Computed values

compound & system & theory & shortest bond from adsorbate Ta to surface Al [Å] & shortest bond from adsorbate Ta to surface Ta [Å] & Ta-Br bond length within the adsorbate [Å] \\
\hline
TaBr adsorbed on Al-terminated Al3Ta(110) with 6.5 × 10¹⁴ atoms/cm² of predeposited Al & slab cell with a surface area of 1.4 nm² & rev-vdW-DF2 & 2.70 & 2.73 & 2.47 \\